{"compound": "Ca3Ga2Si2", "space_group": "Immm, no. 71", "method": "DFT (r2SCAN)", "magnetic moment [μB/atom]": 0.00}
{"compound": "TlBSe3", "space_group": "Cc, no. 9", "method": "r2SCAN+rVV10", "magnetic moment [μB/atom]": 0.00}
{"compound": "Ba2InO3I", "space_group": "P4/nmm, no. 129", "method": "DFT (r2SCAN)", "magnetic moment [μB/atom]": 0.00}
{"compound": "HgCd2Zn2Se5", "space_group": "I-4m2, no. 119", "method": "DFT (r2SCAN)", "magnetic moment [μB/atom]": 0.00}
{"compound": "ordered Mg0.5Cd0.5Se", "space_group": "Pna21, no. 33", "method": "hybrid DFT (HSE06)", "magnetic moment [μB/atom]": 0.00}
{"compound": "MgNi4O8", "space_group": "R-3m, no. 166", "method": "r2SCAN+U", "magnetic moment [μB/atom]": 0.00}
{"compound": "Nd3CdO", "space_group": "Pm-3m, no. 221", "method": "DFT (r2SCAN)", "remark": "4f moments left out", "magnetic moment [μB/atom]": 0.00}
{"compound": "CN", "space_group": "Pnnm, no. 58", "method": "DFT (r2SCAN)", "magnetic moment [μB/atom]": 0.00}